First-principles data

Formula  System  Method  Remark  Change in the ferromagnetic slab's spin moment on coating [μB per molecule]
clean nickel (111) surface  ordered monolayer of the phosphonic acid C18H39O3P (R-PO(OH)2 → RPO3* + H2, R = octadecyl), coverage 3.85 molecules nm⁻², 1 per surface cell  BEEF-vdW on rev-vdW-DF2 geometries  not checked against measurements; uncertain by about 0.2 μB  0.6